According to vdW-DF2, hexagonal Ta3V2CN4 (No. 187) has a density of electronic states g(E) within roughly 0.2 eV on either side of the Fermi level of 0.400 states/eV per atom.
According to PBEsol+SOC, Cu2MoBr6 (R-3) (-1.2% biaxial strain in the (0001) plane) has a density of electronic states g(E) within roughly 0.2 eV on either side of the Fermi level of 0.483 states/eV per atom, a largest atomic spin magnetic moment of 1.790 μB and a magnitude of the largest atomic orbital magnetic moment of 0.060 μB.
According to PBEsol, AgGa2SbSe2 (I-4m2) has a density of electronic states g(E) within roughly 0.2 eV on either side of the Fermi level of 0.062 states/eV per atom, a Hill shear modulus of 21.02 GPa, an E_VRH of 56.01 GPa, a second-order elastic constant C11 of 89.33 GPa, a second-order elastic constant C12 of 30.47 GPa and a second-order elastic constant C13 of 46.52 GPa.
According to MS-PBEl, orthorhombic BaSrPt2Ge6 (No. 38) has a density of electronic states g(E) within roughly 0.2 eV on either side of the Fermi level of 0.317 states/eV per atom.
At the r²SCAN+D3(BJ)-ATM level, anti-CdI2-type Ti2O (uniaxial strain ∥ [1-100]: +1%) shows a density of electronic states g(E) within roughly 0.2 eV on either side of the Fermi level of 0.319 states/eV per atom, a ⟨vF⟩ of 4.251 10⁵ m/s, a strain energy of 1.080 meV per atom and a stress along the uniaxial loading direction (positive for tension) of 2.964 GPa.
According to HSE12s, MgSnTe2 (R-3m) (at 0.5 GPa) has a density of electronic states g(E) within roughly 0.2 eV on either side of the Fermi level of 0.014 states/eV per atom.
At the PBEsol level, rhombohedral Mn3ZnS2Te2 (No. 160) (remark: not the ground state) shows a density of electronic states g(E) within roughly 0.2 eV on either side of the Fermi level of 0.401 states/eV per atom, a spin polarization ratio near the Fermi energy of -54.34 % and a largest atomic spin magnetic moment of 4.289 μB.
According to mBEEF, orthorhombic NbW2RuC4 (No. 35) has a density of electronic states g(E) within roughly 0.2 eV on either side of the Fermi level of 0.231 states/eV per atom.
At the PBEsol level, hexagonal Hf3TaN4 (No. 187) shows a density of electronic states g(E) within roughly 0.2 eV on either side of the Fermi level of 0.332 states/eV per atom.
According to BEEF-vdW, trigonal VTe2 (No. 164) (remark: doubtful: it relaxed to a cell whose proportions differ from the given one's by over 8%) has a density of electronic states g(E) within roughly 0.2 eV on either side of the Fermi level of 0.816 states/eV per atom, a ⟨vF⟩ of 1.687 10⁵ m/s, a spin polarization ratio near the Fermi energy of 73.94 % and a largest atomic spin magnetic moment of 1.373 μB.
At the HISS+SOC level, tetragonal Co2NbSi2 (No. 139) shows a density of electronic states g(E) within roughly 0.2 eV on either side of the Fermi level of 0.304 states/eV per atom.
According to LDA, orthorhombic Mn3Co (No. 47) has a density of electronic states g(E) within roughly 0.2 eV on either side of the Fermi level of 1.528 states/eV per atom, a ⟨vF⟩ of 2.535 10⁵ m/s and a largest atomic spin magnetic moment of 0.000 μB.
According to r2SCAN, trigonal Cu2ZrP2 (No. 164) (uniaxial strain ∥ [0001]: +4.5%, transverse dimensions constant) has a density of electronic states g(E) within roughly 0.2 eV on either side of the Fermi level of 0.149 states/eV per atom, a strain energy of 21.62 meV per atom and a stress along the uniaxial loading direction (positive for tension) of 9.526 GPa.
According to LDA, cubic NbTa2 (No. 227) has a density of electronic states g(E) within roughly 0.2 eV on either side of the Fermi level of 1.154 states/eV per atom.
According to SCAN, L21 ScPt2In has a density of electronic states g(E) within roughly 0.2 eV on either side of the Fermi level of 0.422 states/eV per atom and a ⟨vF⟩ of 8.220 10⁵ m/s.
According to r²SCAN+SOC, V3AgCu (I4mm) has a density of electronic states g(E) within roughly 0.2 eV on either side of the Fermi level of 0.788 states/eV per atom.